DFT results

[DFT (PBEsol)] cubic Cs2YAgCl6 [Fm-3m, cubic]: ρ_calc = 3.799 g cm⁻³, average nearest-neighbor distance ⟨d_NN⟩ = 2.839 angstrom, a-axis lattice constant = 10.57 angstrom, avg. NN distance at the Y site (6 neighbors) = 2.606 angstrom [experiment: a = 10.693 Å (elpasolite (cubic K2NaAlF6 type), powder X-ray diffraction)]
[MACE-MPA-0 (machine-learned potential)] monoclinic HfSi2N4 [P2_1/m, monoclinic]: volume = 12.3 Å³/atom
[DFT (PBEsol)] Sr3Co2O5Cl2 [I4/mmm], -1% biaxial strain in the (001) plane (remark: doubtful): largest local spin magnetic moment μ_spin = 1.186 Bohr magnetons
[hybrid DFT (HSE06)] baddeleyite-type TiO2 [P2_1/c, monoclinic], +1% biaxial strain parallel to (100): theoretical direct band gap = 3.826 eV [experiment: unstrained TiO2 (anatase, I41/amd): smallest direct gap = 3.5 eV]
[MACE-MPA-0 (machine-learned potential)] orthorhombic Ti4CN3 [Pmmm, orthorhombic], at 6 gigapascals: volume = 9.5 Å³/atom
[PW91] YAgTi2O6 [Pmn21] (remark: doubtful): CBM effective mass = 1.66 mₑ
[DFT (r2SCAN)] V2AlC MAX phase, +1% biaxial strain parallel to (0001): strain perpendicular to the (0001) plane = -0.635 %
[DFT (PBEsol)] CsNaOs4O12 [I-4m2]: ρ_calc = 7.173 g cm⁻³, average nearest-neighbor distance ⟨d_NN⟩ = 2.023 angstrom, a-axis lattice constant = 7.143 angstrom, length of lattice vector c = 10.06 angstrom, avg. NN distance at the Na site (6 neighbors) = 3.113 angstrom
[BLYP] TaNb3C2N2 [Pmm2], +1.5% biaxial strain in the (001) plane, other dimensions held: density of states N(E) averaged over approximately E_F ± 0.2 eV = 0.610 states/eV per atom, strain energy E_s = 11.29 meV per atom, half-trace of the in-plane stress tensor (compression negative) = 9.834 GPa
[DFT (LDA)] rock-salt CdO: density of states N(E) averaged over approximately E_F ± 0.2 eV = 0.220 states/eV per atom, average Fermi velocity = 2.346 10⁵ m/s
[WC] YCu [Pm-3m]: density of states N(E) averaged over approximately E_F ± 0.2 eV = 0.583 states/eV per atom, average Fermi velocity = 5.839 10⁵ m/s
[PET-MAD-S 1.6 (machine-learned potential)] trigonal Cd2SeTe [P-3m1, trigonal]: formation energy per atom = -0.52 eV/atom
[PBE+U] EuAg5In [Pnma]: magnetic moment per atom = 0.00 μB per atom
[GFN1-xTB (tight binding)] NbW3S8 [P-6m2]: density of states N(E) averaged over approximately E_F ± 0.4 eV = 0.257 states/eV per atom
[GFN1-xTB (tight binding)] In2Ga2P3As [R3m], -1.5% biaxial strain in the (0001) plane: strain energy E_s = 4.370 meV per atom, half-trace of the in-plane stress tensor (compression negative) = -1.966 GPa
[DFT (PBEsol)] orthorhombic Zn2SeTe [Pmc2_1, orthorhombic], ordered Pm structure with 67% unlike-atom pairs: theoretical band gap E_g = 1.03 eV [experiment: ZnSe0.5Te0.5 (alloy, F-43m): band gap = 2.3 eV]
[SevenNet-0 (machine-learned potential)] rhombohedral CaCN2 [R-3m, rhombohedral], -0.5% biaxial strain parallel to (0001): strain energy E_s = 0.251 meV per atom, half-trace of the in-plane stress tensor (compression negative) = -0.543 GPa
[DFT (PBE)] trigonal Au3AgIn [P3m1, trigonal], -2% biaxial strain parallel to (0001): density of states N(E) averaged over approximately E_F ± 0.2 eV = 0.328 states/eV per atom
[DFT (PBE)] rhombohedral Pb4SnS4Se [R3m, rhombohedral], -1.6% biaxial strain parallel to (11-20): volume = 26.7 Å³/atom
[AM05] In2Sb2S3Te2Se, atomically thin sheet, keeping the Bi2Sb2S3Te2Se lattice: harmonic average of the effective mass of holes over crystal directions = 0.294 mₑ
[DFT (PBE)] PdIr3Si2 [P-3m1], at 3 GPa: volume = 13.9 Å³/atom
[SevenNet-l3i5 (machine-learned potential)] monoclinic Ti4PtSi3 [Pm, monoclinic]: Voigt–Reuss–Hill shear modulus = 54.87 GPa, modulus of elasticity (Hill average) = 146.9 GPa
[hybrid DFT (HSE06)] tetragonal Ga5P4As [I-4, tetragonal]: theoretical direct band gap = 2.571 eV [experiment: GaP0.8As0.2 (alloy, F-43m): smallest direct gap = 2.44 eV (polycrystal, 1e+17 carriers per cm³, 300 K, electroreflectance)]
[DFT (PBEsol)] tetragonal ZnGeSi2N4 [I-4, tetragonal], -1% strain applied along the [001] axis: a-axis lattice constant = 4.707 angstrom, length of lattice vector c = 8.051 angstrom, ρ_calc = 4.658 g cm⁻³, average nearest-neighbor distance ⟨d_NN⟩ = 1.856 angstrom, shortest Ge–X distance (X in the first shell) = 2.256 angstrom, first-shell Ge bond distance (max.) = 2.256 angstrom